Simulation summary

ligand substitution [In(H₂PO₄)(H₂O)₅]²⁺ + H₂PO₄⁻ ⇄ [In(H₂PO₄)₂(H₂O)₄]⁺ + H₂O in aqueous medium, ligand, in any protonation state: phosphate by LC-ωPBE-D3(BJ)/SMD//B3LYP-D4 with no outer waters (remark: the same calculation in ωB97M-V/SMD missed its lab check; the method's mean absolute error on like measurements is 8.8 log units) → log10 of the binding constant at 25 °C 8.1
the aqueous equilibrium [Cd(H2O)7]²⁺ + C3H4N2 ⇌ [Cd(C3H4N2)(H2O)5]²⁺ + 2 H2O, ligand, in any protonation state: pyrazole by r²SCAN-D4/SMD//B3LYP-D4 with no outer waters (remark: the same calculation in ωB97M-V/SMD missed its lab check; the method's mean absolute error on like measurements is 8.8 log units) → log10 of the binding constant at 25 °C 1.6
complexation equilibrium [Zn(H₂O)₆]²⁺ + I⁻ ⇌ [ZnI(H₂O)₅]⁺ + H₂O in water by r²SCAN-D4/SMD//B3LYP-D4 with no outer waters (remark: the same calculation in ωB97M-V/SMD missed its lab check; the method's mean absolute error on like measurements is 8.8 log units) → log10 of the binding constant at 25 °C 3.3
the aqueous equilibrium [Zn(H2O)6]²⁺ + C3H6NO3⁻ ⇌ [Zn(C3H6NO3)(H2O)4]⁺ + 2 H2O, ligand, in any protonation state: L-serinate by ωB97M-V/C-PCM//B3LYP-D4 with no outer waters (remark: the same calculation in ωB97M-V/SMD missed its lab check) → log10 of the binding constant at 25 °C 15.3
reaction of [Co(NH₃)₂(H₂O)₄]²⁺ with NH₃ in water to give [Co(NH₃)₃(H₂O)₃]²⁺ and H₂O by r²SCAN-D4/SMD//B3LYP-D4 with no outer waters (remark: the same calculation in ωB97M-V/SMD missed its lab check; the method's mean absolute error on like measurements is 8.8 log units) → log10 of the binding constant at 25 °C 3.8
displacement of 2 H₂O from aqueous [Ga(H₂O)₆]³⁺ by one C₂H₄NO₂⁻ anion to form [Ga(C₂H₄NO₂)(H₂O)₄]²⁺, ligand, in any protonation state: acetohydroxamate by ωB97M-V/C-PCM//B3LYP-D4 with no outer waters (remark: the same calculation in ωB97M-V/SMD missed its lab check) → log10 of the binding constant at 25 °C 37.6
the aqueous equilibrium [GeF5(H2O)]⁻ + F⁻ ⇌ [GeF6]²⁻ + H2O by r²SCAN-D4/SMD//B3LYP-D4 with no outer waters (remark: the same calculation in ωB97M-V/SMD missed its lab check; the method's mean absolute error on like measurements is 8.8 log units) → log10 of the binding constant at 25 °C 17.5
the aqueous equilibrium [Ru(H2O)6]³⁺ + C2H6O2 ⇌ [Ru(C2H6O2)(H2O)4]³⁺ + 2 H2O, ligand, in any protonation state: ethylene glycol by r²SCAN-D4/SMD//B3LYP-D4 with no outer waters (remark: the same calculation in ωB97M-V/SMD missed its lab check; the method's mean absolute error on like measurements is 8.8 log units) → log10 of the binding constant at 25 °C 2.0
aqueous equilibrium [Au(H2O)2]⁺ + SO3²⁻ ⇌ [Au(SO3)(H2O)]⁻ + H2O, ligand, in any protonation state: sulfite by DLPNO-CCSD(T)/CBS//B3LYP-D4 plus ωB97M-V/SMD solvation with no outer waters (remark: the same calculation in ωB97M-V/SMD missed its lab check; the method's mean absolute error on like measurements is 9.5 log units) → log10 of the binding constant at 25 °C 33.7
reaction [Al(H₂O)₆]³⁺ + CHO₂⁻ ⇌ [Al(CHO₂)(H₂O)₅]²⁺ + H₂O in aqueous solution, ligand, in any protonation state: formate by DLPNO-CCSD(T)/CBS//B3LYP-D4 plus ωB97M-V/SMD solvation with no outer waters (remark: the same calculation in ωB97M-V/SMD missed its lab check; the method's mean absolute error on like measurements is 9.5 log units) → log10 of the binding constant at 25 °C 12.0
ligand exchange [Au(H₂O)₄]³⁺ + Cl⁻ → [AuCl(H₂O)₃]²⁺ + H₂O in water by ωB97M-V/C-PCM//B3LYP-D4 with no outer waters (remark: the same calculation in ωB97M-V/SMD missed its lab check) → log10 of the binding constant at 25 °C 34.9
the aqueous equilibrium [MnF3(H2O)3] + F⁻ ⇌ [MnF4(H2O)2]⁻ + H2O by ωB97M-V/SMD//B3LYP-D4 with 12 explicit outer waters (remark: this method missed its lab check; the method's mean absolute error on like measurements is 1.8 log units) → log10 of the binding constant at 25 °C 2.6, standard Gibbs energy of reaction at 25 °C -15.0 kJ/mol